Simulation summary

According to r2SCAN+rVV10, KLiI2Br6 (P1) has a mean atomic volume of 33.8 Å³ per atom. According to r2SCAN+rVV10, UO$_{2}$(H$_{2}$AsO$_{4}$)$_{2}$·H$_{2}$O (No. 15) has a mean atomic volume of 10.4 Å³ per atom. According to r2SCAN, CuNb$_{2}$Te$_{4}$ (No. 6) has a mean atomic volume of 24.9 Å³ per atom. According to r2SCAN+rVV10, KGdSeS (No. 160) has a mean atomic volume of 27.6 Å³ per atom. At the r2SCAN level, MgCu$_{8}$Ga$_{3}$ (No. 156) shows a mean atomic volume of 13.2 Å³ per atom. According to r2SCAN, ZrCoIn5 (P4/mmm) has a mean atomic volume of 20.8 Å³ per atom. At the r2SCAN level, Ti11Au4Zn9 (Cmmm) shows a mean atomic volume of 16.0 Å³ per atom. According to r2SCAN, Hf2CoB2 (Cmmm) has a mean atomic volume of 12.4 Å³ per atom. At the r2SCAN level, LaNi$_{2}$In (No. 51) shows a mean atomic volume of 19.3 Å³ per atom. According to r2SCAN+rVV10, Rb4RhAsCl12 (P4/mmm) has a mean atomic volume of 26.0 Å³ per atom. At the r2SCAN+rVV10 level, Rb$_{2}$CeY$_{2}$S$_{6}$ (No. 12) shows a mean atomic volume of 29.5 Å³ per atom. At the r2SCAN level, ScNi2Al (Fm-3m) shows a mean atomic volume of 13.6 Å³ per atom. According to r2SCAN, Ti$_{4}$Co$_{2}$Al$_{5}$ (No. 10) has a mean atomic volume of 15.3 Å³ per atom. According to r2SCAN, Ba3As2O6 (P-1) has a mean atomic volume of 18.9 Å³ per atom. At the r2SCAN+rVV10 level, Rb$_{4}$AuHCl$_{2}$ (No. 10) shows a mean atomic volume of 35.0 Å³ per atom. According to r2SCAN, SrMg6Au4 (P-6m2) has a mean atomic volume of 21.1 Å³ per atom.